TlGaInSb3 (Cc, No. 9) | r2SCAN | density 6.199 g/cm³ | mean distance to the nearest neighbour 2.729 Å | lattice constant a 7.920 Å | lattice constant b 13.69 Å | lattice constant c 7.921 Å | β of the conventional cell 109.8 °